DFT results

When Ca2Ir3PtGa4 (P-4m2, No. 115) is calculated with r2SCAN, the unscreened Drude plasma energy is 4.18 eV, the minimum principal-axis bare plasma energy ħω_p,min is 3.27 eV, the lowest bulk plasmon energy is 14.04 eV, the −ε′/ε″ (633 nm) is 0.21, the α_s (opaque sample) is 38 % and the visible light transmittance of a 10 nm film is 22 %.